First-principles data

α-quartz SiO2 (space group P3221), B on Si's site next to a vacancy of O, charge +1, C1 symmetry / RPBE at r²SCAN's lattice / average B–O bond length over 3 bonds to the defect B: 1.379 Å